Calculated properties

- RuO(hfac)* → RuO* + hfac* on the Ru(0001) surface, hfac: hexafluoroacetylacetonate: rev-vdW-DF2 d(Ru–O) at the transition state for the bond being cleaved 2.70 Å, magnitude of the TS imaginary frequency with the slab atoms held fixed 68 cm^-1, net adsorbate charge at the transition state from Bader analysis -1.75 e, zero-point energy contribution to the forward activation barrier -0.01 eV